Crystal, Case, Method, Remark, Result
a-HfO2 with an OH site density of 6.7 sites/nm², "acetone adsorbed, 1.19 nm² cell", transition-state theory on rev-vdW-DF2//r2SCAN+rVV10, not checked against measurements; one patch of a glass that a learned potential made, "Ea(molecular desorption, 250 °C) in the Arrhenius rate law 0.78 eV; 150 °C rate constant for desorption as the intact molecule, as log10(k/s⁻¹) 7.9; 250 °C rate constant for desorption as the intact molecule, as log10(k/s⁻¹) 9.7; 350 °C rate constant for desorption as the intact molecule, as log10(k/s⁻¹) 10.9; 450 °C rate constant for desorption as the intact molecule, as log10(k/s⁻¹) 11.7"
TiN(100) (clean surface), "reaction [C6H5S]* + MoCl5 → Cl* + [C6H5S]MoCl4* at a full inhibitor layer of benzenethiol (bound by PhSH → C6H5S* + ½ H2; 2.8 per nm²), 1.78 nm² cell, gas at 10 Pa", transition-state theory on rev-vdW-DF2//r2SCAN+rVV10, "not checked against measurements; from a constrained structure, not a true saddle; in the adsorbed product the ligand only bridges to the surface; no saddle was found; the product can fall back, so it assumes a further step that takes 1 s; with estimated vibrations", "log₁₀ of the net reaction rate per surface site (s⁻¹) at 250 °C, side reactions ignored -1.5; log₁₀ of the net reaction rate per surface site (s⁻¹) at 400 °C, side reactions ignored -1.1; log₁₀ of the net reaction rate per surface site (s⁻¹) at 550 °C, side reactions ignored -1.6"